At the RPBE level, the non-symmetric (7 -5 10)/(3 -1 22) boundary between C11b WSi2 crystallites misoriented by 64° (remark: not checked against measurements; a lower structure may exist) shows a grain boundary formation energy of 2.15 J/m2.

At the r²SCAN+rVV10 level, wurtzite ZnO with Na on 8.33% of the cation sites and Y on 8.33% of the cation sites (stress-free, one quasi-random Zn40Na4Y4O48 cell) shows an effective number of nearest neighbors of Zn of 3.9, an average first-shell bond length of Zn of 1.970 angstrom, an effective number of nearest neighbors of Na of 4.0, an average first-shell bond length of Na of 2.221 angstrom, an effective number of nearest neighbors of Y of 4.2 and an average first-shell bond length of Y of 2.154 angstrom.

According to CCSD(T)//ωB97X-D3(BJ), the gas-phase ion-pair dissociation e⁻ + ReF4 → ReF3⁺ + F⁻ + e⁻ (remark: not checked against measurements) has a thermodynamic threshold (T = 0 K) of 10.22 eV.

At the a collision-limit estimate on ωB97M(2)//PBE0-D3(BJ) level, the gas-phase reaction Ti(OMe)4(NH2Me) → Ti(OMe)4 + MeNH2 (remark: not checked against measurements; at the collision or kT/h limit) shows a log10 of the upper limit to the high-pressure-limit rate constant (s⁻¹) at 300 °C of 13.1.

According to transition-state theory on ωB97M(2)//PBE0-D3(BJ), the gas-phase reaction AlCl3 + HF → AlFCl2 + HCl (remark: not checked against measurements; the saddle lies below the separated products; the reactants first form a complex; the barrier from the reactants' complex may be much higher) has a log10 of the pseudo-first-order rate constant in s⁻¹ at 100 Pa of co-reactant and 200 °C of 6.9, a log10 of the pseudo-first-order rate constant in s⁻¹ at 100 Pa of co-reactant and 300 °C of 6.3 and a log10 of the pseudo-first-order rate constant in s⁻¹ at 100 Pa of co-reactant and 400 °C of 5.8.

At the HSE level, substitutional Sc (ScSi) in c-silicon (charge 0, spin 1/2, about Cs symmetry, nucleus: Si with 4 Si at 2.35 to 2.36 Å, 3.39 Å from the atom with the most spin, mean of 3 alike) (remark: sensitive to the k-mesh; rough, as it's sensitive to the k-mesh; the isotropic part lacks core polarization) shows an eigenvalue of A(²⁹Si) closest to zero of -17.1 MHz, a median-magnitude eigenvalue of A(²⁹Si) of -18.3 MHz and a largest-magnitude principal value of the ²⁹Si hyperfine tensor of -31.2 MHz.

At the transition-state theory on r²SCAN+rVV10 level, the reaction Si-C + HF → Si-F + H-C of one molecule with one Si-C bond in hydrogenated amorphous silicon carbonitride (SiCN:H) with 39% H (modelled as Si36N22C28H54) (at one 1.89 Å bond picked for a low product, with the attacked Si bonded to 1 H, 1 N and 2 C, and the leaving C to 1 H and 3 Si at angles of 90°, 110° and 146° to the bond) (remark: not checked against measurements; the glass is a bond-switching model; no tunnelling or back reaction) shows a log₁₀(k_0/s⁻¹) at 25 °C, with the zero-point term absorbed into the prefactor k_0 of 13.2, a lg k at 400 °C (rate constant k in s⁻¹, reactant molecule already beside the bond) of 5.0, a common logarithm of the rate per bond in s⁻¹ at sorption equilibrium with 1 bar of gas at 400 °C of 1.2, a log₁₀(k_0/s⁻¹) at 400 °C, with the zero-point term absorbed into the prefactor k_0 of 12.4, a lg k at 900 °C (rate constant k in s⁻¹, reactant molecule already beside the bond) of 8.0 and a common logarithm of the rate per bond in s⁻¹ at sorption equilibrium with 1 bar of gas at 900 °C of 3.2.

According to HSE06-D3//r²SCAN+rVV10, octafluorocyclobutane adsorbed on bare bixbyite Y2O3(111) (molecular adsorbate, areal density 0.52 nm⁻²) (remark: not checked against measurements) has an E_slab+ads − E_slab − E_ads,free of -0.60 eV.

At the r²SCAN+rVV10 level, the etch step (*Ge)(*GeF)(*Si)SiF + HF(g) → (*Ge)(*GeF)SiF2 + *SiH (HF breaking the Si-Si back bond) on Si0.5Ge0.5(100)-(2×1), with one F on each dimer atom (at the Si that starts bonded to F at 1.59, Si at 2.35, Ge at 2.39 and Ge at 2.47 Å, whose 2.35 Å bond breaks, 1.22 nm² cell) (remark: one random arrangement of the alloy) shows a ΔZPE‡ (relative to the adsorbed state) of -0.10 eV, a ZPE correction to the transition-state energy relative to the separated reactants of -0.03 eV, a ZPE correction to the reactant adsorption energy of 0.07 eV and a ZPE correction to ΔE_rxn (product relative to separated reactants) of 0.03 eV.

According to GGA-PBEsol, a rutile cell of 16 TiO2 formula units with 1 Ti replaced with Sr and 2 H inserted interstitially (lowest in energy of the arrangements tried, cell shape and volume relaxed, space group P1) (remark: not checked against measurements; the rutile cell can't hold a distortion that may lower it) has a minimum Γ-point optical phonon wavenumber (50-atom cell, without LO/TO splitting) of 59 cm⁻¹ and a highest optical phonon frequency at q = 0 (50-atom cell, no non-analytical correction) of 3235 cm⁻¹.

At the r²SCAN+rVV10 level, the ligand transfer F* + Sn(acac)2 → acac* + SnF(acac), which hands acac to a top La atom (originally bonded to 9 F) on LaF3(0001) surface (surface unit cell of 1.33 nm²) (remark: the saddle covers only a later part of the step) shows a q_TS(F) of the reacting atom (Bader) of -0.79 e and a q_TS(Sn) of the reacting atom (Bader) of 1.52 e.

According to RPBE ΔSCF on r²SCAN+rVV10 geometries, an F atom (bonded to C; one of 3 alike) of intact adsorbed CF3 on uncovered (111) face of CoSi2 with a terminal silicon–cobalt–silicon trilayer (adsorption density 0.91 nm⁻²) (remark: its lab check passed, but had no case like this; at best metastable, as a reacted form is lower) has a F 1s BE (vs. E_F, one-point calibration to experiment) of 686.28 eV.

At the ωB97M-V/SMD//B3LYP-D4 with no outer waters level, the aqueous conversion of [Cu(H2PO4)(H2O)5]⁺ (octahedral, doublet, ligand bound by 1 phosphoryl O, protonated at phosphoryl O ×2) to [Cu(H2PO4)(H2O)4]⁺ (square pyramidal, doublet, ligand bound by 1 phosphoryl O, protonated at phosphoryl O ×2) (balanced by liquid water; ligand, in any protonation state: phosphate) (remark: not checked against measurements) shows a standard Gibbs energy change at 25 °C of 0.6 kJ/mol.

At the RPBE ΔSCF on r²SCAN+rVV10 geometries level, an N atom (in C3H3N2; bonded to H and 2 C) of reacted imidazole (split into C3H3N2 (on Mo) and H (on Mo)) on Mo(110)-(2×1)-O (θ = 1/2, 3-fold hollow sites) (adsorption density 0.89 nm⁻²) (remark: its lab check passed, but had no case like this; other products may be lower) shows a N 1s BE (vs. E_F, one-point calibration to experiment) of 400.14 eV.

At the PBEsol on r²SCAN+rVV10 geometries level, perovskite-structured NdInO3 (relaxed to zero stress, Pnma symmetry, referred to the pseudocubic cell with a ≤ b ≤ c) (remark: this method missed its lab check) shows an optical dielectric constant along the a axis of 4.71, an ε^∞_bb of 4.93 and an optical-frequency dielectric constant for E ∥ c of 4.93.

According to CCSD(T)//ωB97X-D3(BJ), electron ionization of gaseous SiH(NH2)2 with neutral loss of SiH(NH2) to leave NH2⁺ and 2 free electrons (remark: not checked against measurements) has a thermodynamic threshold (T = 0 K) of 13.86 eV.

According to r²SCAN+rVV10, the reaction [C3H9OSi]* + Hf(NMe2)4 → NMe2* + [C3H9OSi]Hf(NMe2)3* (Hf(NMe2)4 = tetrakis(dimethylamido)hafnium) at a full inhibitor layer of methoxytrimethylsilane (bound by SiMe3(OMe) → SiC4H11O* + ½ H2; 2.5 per nm²), less one molecule per cell, on bare Ru(0001) (1.57 nm² cell) (remark: not checked against measurements; from a constrained structure, not a true saddle) has a TS energy relative to separated reactants of -0.02 eV and an activation barrier relative to the adsorbed state of 1.65 eV.

According to PBE0-D3(BJ), gaseous Zn(OAc)2 has a r(Zn-O) between the central atom and the ligand of 2.010 angstrom, a q_IAO of the central Zn of 1.47 e and a Bader partial charge on the Zn centre of 1.34 e.

According to ωB97M-V//ωB97X-D3(BJ), gaseous acac (name: the neutral radical of the acetylacetonato ligand) (remark: not checked against measurements) has a first vertical ionization energy of 9.77 eV, a first adiabatic ionization energy (cation relaxes to a rearranged structure) of 8.28 eV, a vertical electron affinity of 2.45 eV and a VDE of the anion of 2.96 eV.

At the CCSD(T)//ωB97X-D3(BJ) (ωB97X-V for some structures) level, the gas-phase oxidative addition Ru(C6H6) + SiH2Cl2 → RuH(SiHCl2)(C6H6) (remark: the same calculation in ωB97M-V missed its lab check on transition metals' reaction enthalpies) shows a ΔH_r(T = 298 K) of -263.0 kJ/mol.

At the r²SCAN+rVV10 level, one Ga atom on free-standing monolayer 1H-MoS2 with a 21.8° tilt boundary of pentagons and heptagons, with S-S bonds (remark: this method missed its lab check) shows a binding energy at the most stable site, relative to the free atom (positive = bound) of 2.56 eV, a transition-state energy relative to the isolated atom, for passage through the sheet of -1.34 eV, a ΔE at the most stable site vs. bulk Ga of 0.47 eV, an E_TS for penetration vs. bulk Ga of 1.69 eV, a ΔE at the most stable site, relative to an adatom on the defect-free sheet of -1.14 eV and an energy of the penetration transition state referenced to the adatom on the pristine sheet of 0.07 eV.

According to r²SCAN + a Boltzmann size-effect model, Al3 Ru2 (I4/mmm, tetragonal) ((100)-oriented single crystal, current direction [010], completely diffuse boundary scattering at the surfaces) (remark: not checked against measurements; its bulk resistivity comes from a calculation that missed its lab check) has a film resistivity ρ at t = 5 nm, T = 295 K of 15.1 μΩ cm, a film resistivity ρ at t = 10 nm, T = 295 K of 11.0 μΩ cm and a film resistivity ρ at t = 20 nm, T = 295 K of 8.71 μΩ cm.

According to a collision-limit estimate on r²SCAN-D4//PBE0-D3(BJ), the gas-phase reaction RhCp(C2H4)2 → Rh(C2H4)2 + Cp (remark: not checked against measurements) has a log10 of the upper limit to the high-pressure-limit rate constant (s⁻¹) at 200 °C of -17.0, a log10 of the upper limit to the high-pressure-limit rate constant (s⁻¹) at 300 °C of -10.6 and a log10 of the upper limit to the high-pressure-limit rate constant (s⁻¹) at 400 °C of -6.1.

According to DLPNO-CCSD(T)/CBS//B3LYP-D4 plus ωB97M-V/SMD solvation, the aqueous oxidation of the Si-Si bond of Si(SiH3)(NH2)(OH)-SiH3 (a cluster model of silicon with nitrogen) by H2O2 (1 M etchant, +3 explicit H2O, multi-step oxidation) (remark: this method missed its lab check; the change with temperature is unreliable) has a log₁₀(k_TST/s⁻¹) per bond (80 °C, [etchant] = 1 M) of -1.3.

According to HSE06 on r²SCAN geometries, an O atom (bonded to 1 Ga and 3 Zn; 2.99 Å from the defect) at interstitial H (charge +1; as a hydroxyl; nearest metals Zn at 2.3 Å, Zn at 2.3 Å, Zn at 2.6 Å, Zn at 2.6 Å and In at 2.8 Å) in a-InGaZnO4 (remark: such values missed their lab check; a learned potential made the glass) has a ¹⁷O quadrupolar coupling constant C_Q of 1.93 MHz.

According to r²SCAN with a full core hole, an O atom (neighbours Zn at 1.83 Å (which has 3 O), In at 2.06 Å (5 O), In at 2.17 Å (6 O)) in amorphous oxide with a metal composition of In:Ga:Zn = 2:1:1 (quenched structure 1, no defects, broadening of 1 eV, energy axis shifted so the ZnO peak matches experiment) (remark: not checked against measurements; a learned potential made the glass) has an oxygen K-edge photoabsorption cross section at peak 1 of 3 of 1.21 Mb, a σ_peak (O K-edge, 2nd of 3 peaks) of 0.63 Mb and an O K-edge absorption cross section at the 3rd of 3 peaks of 0.60 Mb.

According to transition-state theory on rev-vdW-DF2//r²SCAN+rVV10 (no better than guessing on published processes), the initial uptake of trichloro(cyclopentadienyl)hafnium with no inhibitor on native molybdenum oxide, modeled as amorphous MoO3 with 4.1 OH groups per nm², compared with amorphous SiO2 with 4.1 OH groups per nm² (precursor partial pressure 10 Pa) (remark: this method missed its lab check on sticking probabilities; first steps on ideal surfaces, not a film's selectivity; one patch of a glass that a learned potential made; the slab has a lower form; this approach missed its lab check on selectivity; uptake on SiO2 may be too low) has a log₁₀ of the uptake-rate ratio of oxidized Mo to SiO2 at 250 °C of 0.1 and a log₁₀ of the uptake-rate ratio of oxidized Mo to SiO2 at 350 °C of 0.4.

At the PBEsol ΔSCF on r²SCAN+rVV10 geometries level, a W atom (in Cl4W; bonded to 4 Cl, and to O of the surface) of the adsorbed product of the step O-H* + WCl5 → O-WCl4* + HCl on α-cristobalite SiO2(101) slab with single (Q3) silanols at a coverage of 4.9 nm⁻² (adsorption density 0.61 nm⁻²) (remark: its lab check passed, but had no case like this; its calibration, in a metal, may not carry over; the product may have lower forms; about the mean of a spin-split line; functionals disagree widely; less sure for a transition metal in a compound) shows a W 4f7/2 core-level binding energy (CLBE, from the surface's pre-adsorption vacuum level, aligned to one measured peak) of 41.04 eV.

At the B2GP-PLYP-D3(BJ)//ωB97X-D3(BJ) level, the gas-phase electron-impact dissociative ionization Ni(NH2) + e⁻ → Ni⁺ + NH2 + 2e⁻ (remark: not checked against measurements; the double hybrid and the other functionals disagree; spin-contaminated; an electronic state is unsure) shows a thermodynamic threshold (T = 0 K) of 9.42 eV.

According to ωB97M-V//ωB97X-D3(BJ), AlHBr⁻ formation by electron attachment to gas-phase AlHBr2 with loss of a neutral bromine atom (remark: not checked against measurements) has a thermodynamic threshold (T = 0 K) of 2.54 eV.

At the r²SCAN level, two CsCl-type RuAl(110) electrodes joined by 14.3 O atoms per nm² (stacking from bottom to top, close-packed rows parallel) (remark: this method missed its lab check; an idealized interface; the parted faces rebuild; it has moments that may be an artifact; a lower structure may exist) shows a W_sep at the weakest cut of 1.73 J/m2.

According to transition-state theory on optB88-vdW//r²SCAN+rVV10, tetrakis(dimethylamido)hafnium adsorbed on a full inhibitor layer of bis(dimethylamino)dimethylsilane (bound by SiMe2(NMe2)2 + H* → SiC4H12N* + C2H7N; 1.7 per nm²) on amorphous HfO2 with 6.7 OH per nm² (1.19 nm² cell) (remark: not checked against measurements; one patch of a glass that a learned potential made; with estimated vibrations) has an Arrhenius activation energy for molecular desorption (250 °C) of 1.05 eV, a log10(k_des/s⁻¹) for molecular desorption at 150 °C of 6.6, a log10(k_des/s⁻¹) for molecular desorption at 250 °C of 9.0 and a log10(k_des/s⁻¹) for molecular desorption at 350 °C of 10.6.